At the PET-OMat-S (machine-learned potential) level, Ga₂Al₂NP₃ in P3m1 shows a bulk modulus K of 89 GPa.
According to SevenNet-0 (machine-learned potential), intermetallic RuCo₂NiAl₄ in P4/mmm has a bulk modulus K of 190 GPa.